Q: What does r2SCAN+rVV10 give for 3R-tantalum diselenide?
A: The average Bader volume of Ta is 13.9 Å³ and the average Bader volume of Se is 26.5 Å³.

Task: estimate the r2SCAN shifted to the HSE06 gap result for rhombohedral Ba3Rh2O9 [R-3c].
Answer: calculated absorption onset relative to the band gap 0.02 eV, E_onset (direct absorption, α = 10/μm) 2.28 eV, optical absorption coefficient for vertical transitions at a wavelength of 589 nm 0.00 per μm and theoretical maximum power conversion efficiency of a 0.5 μm thick solar cell from direct absorption 18.6 %